Computed values

* clean m-ZrO$_{2}$($\bar{1}$11), surface Zr atom (bonded to 6 O, and to Cl of the adsorbate; 1.3 Å below the adsorbate-free surface's top heavy atom; one of 3 alike) beside reacted SiH2Cl2 (split into ClH2Si (on O and Zr) and Cl (on Zr)), adsorbed at an areal density of 0.75/nm²: HSE06 ΔSCF on r2SCAN+rVV10 geometries (remark: its lab check passed, but had no case like this; its calibration, in a metal, may not carry over; other products may be lower; less sure for a transition metal in a compound) core-level Zr 3d5/2 binding energy (from the vacuum level of the adsorbate-free surface, calibrated to one measured line) 186.83 eV
* amorphous SiO$_{2}$ surface with Si-CH$_{3}$ species at an areal density of 4.1 nm⁻², Zr atom (bonded to 4 Cl, and to 2 O of the surface) of intact adsorbed ZrCl4, adsorbed at an areal density of 0.69/nm²: r2SCAN ΔSCF on r2SCAN+rVV10 geometries (remark: its lab check passed, but had no case like this; one small patch, and a learned potential made the glass; its calibration, in a metal, may not carry over; at best metastable, as a reacted form is lower; less sure for a transition metal in a compound) core-level Zr 3d5/2 binding energy (from the vacuum level of the adsorbate-free surface, calibrated to one measured line) 187.39 eV
* amorphous Al$_{2}$O$_{3}$ surface at a coverage of 7.2 OH per nm², Zr atom (bonded to 4 Cl, and to 3 O of the surface) of intact adsorbed ZrCl4, adsorbed at an areal density of 0.90/nm²: HSE06 ΔSCF on r2SCAN+rVV10 geometries (remark: its lab check passed, but had no case like this; one small patch, and a learned potential made the glass; the surface is metastable, as it has a lower form; its calibration, in a metal, may not carry over; a bond of the surface opens; less sure for a transition metal in a compound) core-level Zr 3d5/2 binding energy (from the vacuum level of the adsorbate-free surface, calibrated to one measured line) 187.49 eV
* dimerized Si(100) (2×1) fully covered by OH/H pairs, one per dimer, with the OH groups in line along one side of the row, Zr atom (in C11H24N3Zr; bonded to 3 N and 5 C, and to O of the surface) of reacted ZrCp(NMe2)3 (turned into C11H24N3Zr (with H from the slab, on O)), adsorbed at an areal density of 0.85/nm²: HSE06 ΔSCF on r2SCAN+rVV10 geometries (remark: its lab check passed, but had no case like this; its calibration, in a metal, may not carry over; other products may be lower; less sure, as electrons probably drifted into a level that the hole pulls down; less sure for a transition metal in a compound) core-level Zr 3d5/2 binding energy (from the vacuum level of the adsorbate-free surface, calibrated to one measured line) 185.38 eV
* gaseous bis(cyclopentadienyl)dimethylzirconium (ZrCp2Me2), Zr atom (bonded to 12 C), isolated-molecule calculation: PBEsol ΔSCF on r2SCAN+rVV10 geometries (remark: its lab check passed, but lacked some of these elements; its calibration, in a metal, may not carry over; less sure for a transition metal in a compound) core-level Zr 3d5/2 binding energy (from the vacuum level, calibrated to one measured line) 185.66 eV
* amorphous InGaZnO$_{4}$ surface at a coverage of 6.9 OH per nm², Zr atom (bonded to 3 N and 5 C, and to O of the surface) of intact adsorbed ZrCp(NMe2)3, adsorbed at an areal density of 0.86/nm²: HSE06 ΔSCF on r2SCAN+rVV10 geometries (remark: its lab check passed, but had no case like this; one small patch, and a learned potential made the glass; the surface is metastable, as it has a lower form; its calibration, in a metal, may not carry over; at best metastable, as a reacted form is lower; less sure for a transition metal in a compound) core-level Zr 3d5/2 binding energy (from the vacuum level of the adsorbate-free surface, calibrated to one measured line) 186.57 eV
* bare CoSi2(111), ending in a Si-Co-Si trilayer, Zr atom (bonded to 4 Cl, and to Co and 2 Si of the surface) of intact adsorbed ZrCl4, coverage 0.91 per nm²: RPBE ΔSCF on r2SCAN+rVV10 geometries (remark: its lab check passed, but had no case like this; its calibration, in a metal, may not carry over; at best metastable, as a reacted form is lower; less sure for a transition metal in a compound) core-level Zr 3d5/2 binding energy (from the Fermi level, calibrated to one measured line) 180.58 eV
* gaseous zirconium tetraiodide (ZrI4), Zr atom (bonded to 4 I), isolated molecule: HSE06 ΔSCF on r2SCAN+rVV10 geometries (remark: its lab check passed, but lacked some of these elements; its calibration, in a metal, may not carry over; less sure for a transition metal in a compound) core-level Zr 3d5/2 binding energy (from the vacuum level, calibrated to one measured line) 188.08 eV